First-principles data

crystal	space group	system	theory	remark	result	measured
cubic Hf3Sn	Pm-3m	lattice fixed to that of Ti3Sn	DFT-HSE06	-	density of states N(E) averaged over approximately EF ± 0.2 eV 0.724 states/eV per atom; Fermi-surface average of vF 3.619 10⁵ m/s	-
orthorhombic Ga2Al3N3As2	Imm2	-	TM	-	density of states N(E) averaged over approximately EF ± 0.2 eV 0.088 states/eV per atom	-
tetragonal MoCuAl2	P4/mmm	-	SCAN	-	density of states N(E) averaged over approximately EF ± 0.2 eV 0.371 states/eV per atom; Fermi-surface average of vF 4.914 10⁵ m/s; spin polarization ratio near the Fermi energy 39.76 %; highest spin moment of any atom 0.497 Bohr magnetons	-
Cd2Ag3	Immm	-1.5% uniaxial strain along [001]	vdW-DF3-opt1	-	density of states N(E) averaged over approximately EF ± 0.2 eV 0.275 states/eV per atom	-
wurtzite manganous oxide	P63mc	-	SCAN+rVV10	not the ground state	density of states N(E) averaged over approximately EF ± 0.2 eV 0.051 states/eV per atom; spin polarization ratio near the Fermi energy 99.99 %; highest spin moment of any atom 4.495 Bohr magnetons	MnO (Fm-3m): ordered moment 4.58 μB (for Mn)
tetragonal Nb3Ru4Mo	P4/mmm	-	r²SCAN+SOC	-	density of states N(E) averaged over approximately EF ± 0.2 eV 1.253 states/eV per atom	-
tetragonal BaCu2As2	P4/mmm	-	rev-vdW-DF2	-	density of states N(E) averaged over approximately EF ± 0.2 eV 0.421 states/eV per atom	-
cubic MnNi2	Fd-3m	-	HSEsol	not the ground state	density of states N(E) averaged over approximately EF ± 0.2 eV 0.503 states/eV per atom; spin polarization ratio near the Fermi energy -55.81 %; highest spin moment of any atom 4.282 Bohr magnetons	-